Computed values

* Y₁₀Sn₃As₃ (#189), neutral As_Sn, cell size N_atoms = 32: DFT-LDA density of states within about 0.4 eV of the Fermi level 0.762 states/eV per atom
* MnBiAsO5 (P-1), Ni substituting for Mn, 1 in 4: SCAN+rVV10 (remark: doubtful: it includes the strain energy of another functional's geometry) substitution energy 1.40 eV
* Pd₆In₂SnSb (#25): DFT (PBEsol) formation energy -0.43 eV/atom
* (110) Pt₂PdCu₃ surface (#123), film 7.7 angstroms in thickness: DFT (r2SCAN) surface energy 1.87 J/m2
* In2GaAl2N5 (I-4m2), neutral N vacancy (next to 2 Al and 2 Ga), 50-atom cell: DFT (r2SCAN) mean outward shift of the defect site's first shell of neighbours 0.056 Å, largest shift of a host atom 0.155 Å
* (100) BaAgF₅ surface (#2), film 8.3 angstroms in thickness: DFT (r2SCAN) electron affinity 5.66 eV
* Mg₂TaN₃ (#15): DFT (PBEsol) (remark: without LO-TO splitting) highest zone-center phonon 796 cm-1
* Li3UO4 (I4/mmm), (100) surface, 11.1 Å film: PBEsol+U magnetic moment 0.12 μB/atom
* Co₃Ni₃GeSi₅ (#25): DFT (r2SCAN) density of states within about 0.4 eV of the Fermi level 0.290 states/eV per atom, spin polarisation near the Fermi level -32.63 %, largest spin moment on one atom 0.693 μB
* K2S2O5 (P21/m), neutral O vacancy (site 1 of 3), 36-atom cell, from the pure elements: DFT (PBEsol) formation energy 2.79 eV
* (001) Ta₃WMo₈ surface (#71), film 9.5 angstroms in thickness: SCAN+rVV10 density of states within about 0.2 eV of the Fermi level 0.816 states/eV per atom
* Be2SeTe (P-4m2), neutral Be interstitial, 32-atom cell: DD-RSH-CAM calculated widest gap near the Fermi level 1.488 eV, calculated gap between filled and empty levels 0.000 eV
* ScCo₂Mg (#63): DFT (PBEsol) density 5.620 g/cm³, mean distance to the nearest neighbour 2.583 Å, lattice constant a 6.048 Å, lattice constant b 8.519 Å, lattice constant c 4.293 Å, mean distance from Mg to its 12 nearest neighbours 2.750 Å
* Hf2PdCu2 (P4/mbm), (101) surface, 12.3 Å film: r2SCAN+SOC work function 3.75 eV
* Pd₇Ag₅ (#25), Li_Pd (site 1 of 5), 1 of 21 replaced: optPBE-vdW density of states within about 0.4 eV of the Fermi level 0.745 states/eV per atom
* NiAlP, (110)-oriented film, ~12 Å thick, indexed on the ordered crystal's axes, outermost Al replaced by Tl: SOGGA density of states within about 0.2 eV of the Fermi level 0.408 states/eV per atom
* ordered Cd₀.₅Zn₀.₅Te (#122): Stillinger-Weber (force field) elastic constant C44 25.07 GPa, Poisson's ratio (Hill average) 0.314, longitudinal speed of sound in a polycrystal 3.598 km/s, transverse speed of sound in a polycrystal 1.874 km/s, elastic Debye temperature 198.6 K
* Ag₂PdSn (#187), Cd_Pd, 1 of 9 replaced: DFT (PBEsol) substitution energy -0.85 eV
* Sn (P63/mmc), (0001) surface, 3.8 Å film, hydrogen-capped: DFT (PBEsol) ionization potential 4.91 eV
* In₂Ga₄AsSb₅ (#156), Bi_Sb (site 3 of 5), 1 of 15 replaced: DFT (r2SCAN) lattice constant a 4.371 Å, lattice constant c 21.77 Å, mean distance from the doped site to its 4 nearest neighbours 2.801 Å, change in volume per atom 0.456 %
* Zr₂IrPt₃Si₄ (#115), neutral Ir_Zr, cell size N_atoms = 40: hybrid DFT (HSE06) density of states within about 0.4 eV of the Fermi level 0.222 states/eV per atom
* HgZn₂S₂Te (#44): DFT (r2SCAN) lattice constant a 4.051 Å, lattice constant b 12.44 Å, lattice constant c 5.755 Å
* Na₂AgPO₄ (#121), neutral V_P, cell size N_atoms = 32: DFT (r2SCAN) largest shift of a host atom 1.920 Å
* YGaGe (#156): DFT (PBEsol) lowest optical phonon at the zone centre (negative if imaginary) 123.2 cm⁻¹
* Pt₃PdCo₂Si₆ (#25): PET-OMat-S (machine-learned potential) volume 13.6 Å³/atom
* Au (C2/m), Pt substituting for Au (site 2 of 2), 1 in 27: hybrid DFT (HSE06) (remark: doubtful: it includes the strain energy of another functional's geometry) substitution energy 0.01 eV
* Ti2NiPd (Cmmm): EAM (force field) (remark: doubtful: it relaxed to a cell whose proportions differ from the given one's by over 8%) shear modulus (Hill average) 31.64 GPa, Young's modulus (Hill average) 87.69 GPa, elastic constant C11 148.1 GPa, elastic constant C12 104.9 GPa, elastic constant C13 129.3 GPa, elastic constant C33 143.3 GPa
* SrHfO3 (Cmcm), In substituting for Sr (4-fold site), 1 in 8: r2SCAN+D3(BJ) net spin moment of the cell 1 μB, largest spin moment on one atom 0.264 μB
* Hf₂Ti₃Si₄ (#14), Sc_Hf, 1 of 8 replaced: hybrid DFT (HSE06) density of states within about 0.4 eV of the Fermi level 0.461 states/eV per atom
* La₂VAsO₈ (#119): DSH onset of strong absorption (10 per μm) 7.078 eV, reflectance at 589 nm 8.234 %, refractive index at 589 nm 1.805, extinction coefficient at 589 nm 0.000, refractive index at 193 nm 2.138, extinction coefficient at 193 nm 0.000
* TiClI2 (Ama2): r2SCAN+rVV10 (remark: doubtful: the cell's symmetry or starting geometry may have kept it from a lower structure) density of states within about 0.4 eV of the Fermi level 0.464 states/eV per atom, spin polarisation near the Fermi level 93.12 %, largest spin moment on one atom 0.884 μB
* (001) Ag₂Cu₃ surface (#129), film 16.4 angstroms in thickness: EAM (force field) surface energy 0.93 J/m2